| compound | method | remark | substitutional Ti energy relative to the most stable Ti site there [eV] | relative energy of the substitutional Ti–vacancy pair on Mo sites, referenced to the most stable Ti state there [eV] | ΔE_int for Ti (interstitial or interstitialcy, relative to the most stable Ti state there) [eV] |
|---|---|---|---|---|---|
| Ti diffusion along the Σ13 (510)[001] symmetric tilt grain boundary in bcc Mo | GGA-PBEsol | the same calculation in r2SCAN missed its lab check | 0.00 | 1.26 | 1.49 |